compound	functional	remark	result
Os(0001)/TiN(110) interface	r²SCAN+rVV10	-	interfacial work of separation 4.16 J/m²; work of adhesion (limited to the metal's work of cohesion) 4.16 J/m²; equilibrium wetting angle θeq 81.8 degrees; interfacial spacing d 2.11 Å
monoclinic As2Te3(001)/orthorhombic K2Se3(100)	r²SCAN+rVV10	-	interfacial work of separation 0.253 J/m²; shortest film–substrate distance 2.64 Å; dipole potential step across the interface 0.216 eV
rhombohedral MnTiO3(01-12)/cubic AlP(110)	r²SCAN+rVV10	-	interfacial work of separation 1.21 J/m²; shortest film–substrate distance 1.75 Å; dipole potential step across the interface -1.37 eV
fcc Cu(100)/cubic Ho2O3(110)	r²SCAN+rVV10	this method failed a lab check: work of separation	interfacial work of separation 1.27 J/m²